DFT results

| crystal | functional | Ni-C bond length in the transition state (breaking bond) [Å] | magnitude of the imaginary vibrational wavenumber at the saddle point, slab kept rigid [1/cm] | net Bader charge of the adsorbate at the transition state [e] | ZPE difference between transition state and initial state [eV] |
|---|---|---|---|---|---|
| reaction Ni(cyclo[CCHCHCHCH])(CH2CHCH2)* → Ni(CH2CHCH2)* + cyclo[CCHCHCHCH]* on Ni-terminated δ-Ni2Si(100) (axes b < a < c) | rev-vdW-DF2 | 2.52 | 62 | -0.86 | -0.04 |
| the reaction Ni(CO)3* → Ni(CO)2* + CO* on Al/Ni-terminated NiAl(110) | rev-vdW-DF2 | 2.75 | 86 | -0.97 | -0.02 |